| Compound | Case | Method | Remark | ⁶⁹Ga isotropic hyperfine coupling [MHz] | Dipolar hyperfine coupling T(⁶⁹Ga) (A∥ = A_iso + 2T) [MHz] |
|---|---|---|---|---|---|
| GaN | Mg on the Ga site neighboring Mn on the Ga site, charge -1, spin 2, about Cs symmetry, nucleus: Ga with 4 N at 1.92 to 1.96 Å, 3.21 Å from the atom with the most spin, mean of 2 alike | r2SCAN on HSE06 geometries | the isotropic part lacks core polarization; in a test radical the isotropic part was over 25% off the all-electron value | 12.9 | 0.72 |